DFT results

| Crystal | Space group | Case | Functional | Calculated E_gap [eV] | measured |
|---|---|---|---|---|---|
| tetragonal Ti3MoIn2 | P4/mmm | - | LDA | 0.00 | - |
| orthorhombic Ba2GeO4 | Ama2 | same cell size and shape as Sr2GeO4 | HSE06 | 5.66 | - |
| trigonal CsGeP | P3m1 | - | r²SCAN | 0.55 | - |
| tetragonal CaMgPH | P4/nmm | - | TPSSh | 1.68 | - |
| rhombohedral Al7P3As2Sb2 | R3m | same cell size and shape as Ga7P3As2Sb2 | r²SCAN | 0.45 | - |
| rhombohedral Na2SrPbBr6 | R3 | same cell size and shape as Na2SrPbCl6 | HSE06 | 4.57 | - |
| 4H-ZnS | - | (0001)-plane biaxial strain: +3.6% | HSE06 | 3.13 | unstrained ZnS (4H, P63mc): band gap 3.85 eV |
| orthorhombic LaAg4In | Cmmm | - | HSE03 | 0.00 | - |
| cubic LiZrPtIn | F-43m | (001)-plane biaxial strain: +1% | DD-PBE0 | 1.27 | - |
| rhombohedral GaGeSi6 | R3 | - | r²SCAN | 0.00 | - |
| triclinic Al2IClBr4 | P1 | - | r²SCAN+D3(BJ) | 3.65 | - |
| tetragonal GeSi6C7 | I-4m2 | same cell size and shape as SnSi6C7 | MGGAC | 2.06 | - |